Simulation summary

* VZn2Ga in P4/mmm, neutral missing Ga atom (Va(Ga)), 32-atom cell, from the pure elements: HSE06 (remark: doubtful: it includes the strain energy of another functional's geometry) defect formation energy 2.40 eV
* Mg3La4 in Cmmm, neutral missing Mg atom (VMg) (site 1 of 2), 28-atom cell, Mg-rich: MACE-MPA-0 (machine-learned potential) defect formation energy 1.04 eV
* CaYSeS in R3m, neutral Ca-on-Y antisite, 28-atom cell, from the pure elements: vdW-DF2 (remark: doubtful: it includes the strain energy of another functional's geometry) defect formation energy -0.67 eV
* Sn5Ge7 in P3m1, neutral missing Ge atom (VGe) (site 7 of 7), 36-atom cell, Sn-rich: LDA (remark: doubtful: it includes the strain energy of another functional's geometry) defect formation energy 1.73 eV